- threefold-coordinated Ge with a dangling bond, bonded to two Ge and one Si, near the interface of SiO$_{2}$ on strain-relaxed Si$_{0.25}$Ge$_{0.75}$(001), 0.5 Å into the Si0.25Ge0.75 from interface 2, total charge 0, reaction: Ge• + HF → Ge-F + H: LC-ωPBE + transition-state theory with a kT/h prefactor (remark: one path at one site in one model; a route with other bond changes is lower; not checked against measurements) log10(k$_{f}$/s⁻¹) with zero-point energy correction at 125 °C -10.8, log10(k$_{f}$/s⁻¹) with zero-point energy correction at 400 °C -0.9, log10 of the ZPE-corrected reverse rate constant in s⁻¹ at 125 °C 2.5, log10 of the ZPE-corrected reverse rate constant in s⁻¹ at 400 °C 7.0